Simulation summary

| formula | symmetry | case | method | remark | isotropic part of the ²⁹Si hyperfine tensor [MHz] | A_dip(²⁹Si) (A∥ = A_iso + 2A_dip) [MHz] |
|---|---|---|---|---|---|---|
| diamond cubic Si | Fd-3m | Se on Si's site next to a vacancy of Si, charge 0, spin 1, about C3v symmetry, nucleus: Si with 4 Si at 2.36 Å, 3.96 Å from the atom with the most spin, mean of 3 alike | DD-PBE0 on HSE06 geometries | the ground state is unsure; the isotropic part lacks core polarization | -9.83 | -1.63 |